With HSE06 hybrid DFT, we obtain for a carbon substitutional on selenium (C$_\text{Se}$) in stannite copper cadmium tin selenide (substitution level 1/16) (remark: doubtful: it includes the strain energy of another functional's geometry) a substitutional energy of 5.52 eV.

With PET-MAD-S 1.6 (machine-learned potential), we obtain for Br substituting for Te (site 1 of 2) in Zn4S2SeTe [P3m1] (1 in 8) a substitutional energy of -0.39 eV.

With OFR2, we obtain for Zn substituting for Mg in Mg2C3 [C2/m] (1 in 24) (remark: doubtful: it includes the strain energy of another functional's geometry) a substitutional energy of 1.53 eV.

With HSE06 hybrid DFT, we obtain for a magnesium substitutional on platinum (Mg$_\text{Pt}$) in L12 Pt$_3$Ag (substitution level 1/24) (remark: doubtful) a substitutional energy of -2.03 eV.

With MACE-MPA-0+D3(BJ) (machine-learned potential), we obtain for a strontium substitutional on lanthanum (Sr$_\text{La}$) in La$_2$YLuO$_6$ [P2$_1$/c, no. 14] (substitution level 1/8) a substitutional energy of 2.23 eV.

With r2SCAN+D3(BJ), we obtain for a phosphorus substitutional on oxygen (P$_\text{O}$) (5-fold site) in Mg$_6$ZrO$_8$ [Fm$\bar{3}$m, no. 225] (substitution level 1/32) a substitutional energy of 7.43 eV.

Calculations on a bismuth substitutional on selenium (Bi$_\text{Se}$) in MgCd$_2$SSe$_2$ [Imm2, no. 44] (substitution level 1/10) with HSE06 hybrid DFT yield a substitutional energy of 3.16 eV.

With r2SCAN meta-GGA, we obtain for B substituting for C in Ti2GaC MAX phase [P63/mmc] (1 in 8) a substitutional energy of 1.59 eV.

Calculations on a ruthenium substitutional on calcium (Ru$_\text{Ca}$) in CaF$_2$ (calcium fluoride) [Fm$\bar{3}$m, no. 225] (substitution level 1/8) with DFT-LDA (remark: doubtful: it includes the strain energy of another functional's geometry) yield a substitutional energy of 10.72 eV.

Calculations on Zn substituting for Ag in YAg2Al [Fm-3m] (1 in 32) with HSE06 hybrid DFT (remark: doubtful) yield a substitutional energy of -0.30 eV.

Calculations on a bismuth substitutional on arsenic (Bi$_\text{As}$) in a sheet of Ni$_5$AsTe$_2$ (substitution level 1/4) with GGA-PBEsol yield a substitutional energy of 0.84 eV.

Calculations on a germanium substitutional on titanium (Ge$_\text{Ti}$) in cubic dititanium carbide (substitution level 1/32) with r2SCAN meta-GGA yield a substitutional energy of 2.90 eV.

Calculations on a gallium substitutional on magnesium (Ga$_\text{Mg}$) in MgZnSn$_2$As$_4$ [I$\bar{4}$, no. 82] (substitution level 1/5) with DFT-LDA (remark: doubtful: it includes the strain energy of another functional's geometry) yield a substitutional energy of 0.85 eV.

Calculations on a bromine substitutional on sulfur (Br$_\text{S}$) (site 2 of 2) in Sc$_2$S$_3$ (scandium(III) sulfide) [Fddd, no. 70] (substitution level 1/24) with HSE06 hybrid DFT (remark: doubtful: it includes the strain energy of another functional's geometry) yield a substitutional energy of 0.74 eV.

Calculations on a selenium substitutional on arsenic (Se$_\text{As}$) (next to 4 In) in In$_4$Ga$_3$As$_3$Sb$_4$ [P1, no. 1] (substitution level 1/6) with GGA-PBEsol (remark: doubtful) yield a substitutional energy of -0.24 eV.

With r2SCAN meta-GGA, we obtain for an arsenic substitutional on silicon (As$_\text{Si}$) in YSiO [R$\bar{3}$m, no. 166] (substitution level 1/14) a substitutional energy of 0.38 eV.

With r2SCAN+SOC, we obtain for a germanium substitutional on indium (Ge$_\text{In}$) (site 2 of 4) in In$_7$P$_5$As$_2$ [I$\bar{4}$m2, no. 119] (substitution level 1/14) (remark: doubtful: it includes the strain energy of another functional's geometry) a substitutional energy of 1.39 eV.

With GGA-PBEsol, we obtain for an arsenic substitutional on oxygen (As$_\text{O}$) in rocksalt cadmium oxide (substitution level 1/16) a substitutional energy of 4.30 eV.

Calculations on a lead substitutional on gold (Pb$_\text{Au}$) in K$_3$NaAu$_2$Sb$_2$ [Pm, no. 6] (substitution level 1/8) with HSE06 hybrid DFT (remark: doubtful) yield a substitutional energy of 1.45 eV.

With MACE-MPA-0 (machine-learned potential), we obtain for a lead substitutional on indium (Pb$_\text{In}$) (4-fold site) in SrPt$_2$In$_2$ [P$\bar{1}$, no. 2] (substitution level 1/12) a substitutional energy of 0.49 eV.

Calculations on a zinc substitutional on copper (Zn$_\text{Cu}$) in HCuOF [P2$_1$/c, no. 14] (substitution level 1/8) with r2SCAN meta-GGA yield a substitutional energy of -1.96 eV.

With PET-OMat-S (machine-learned potential), we obtain for a gallium substitutional on zinc (Ga$_\text{Zn}$) (site 3 of 3) in Ca$_2$PdZn$_4$Si$_3$ [P$\bar{4}$m2, no. 115] (substitution level 1/12) a substitutional energy of -0.21 eV.

Calculations on Ni substituting for Al (next to 10 Al) in LaMnAl11 [P-1] (1 in 22) with PET-OMat-S (machine-learned potential) yield a substitutional energy of -1.47 eV.

Calculations on a phosphorus substitutional on sulfur (P$_\text{S}$) (site 2 of 3) in La$_3$CuGeS$_7$ [P6$_3$, no. 173] (substitution level 1/14) with GGA-PBEsol yield a substitutional energy of 2.69 eV.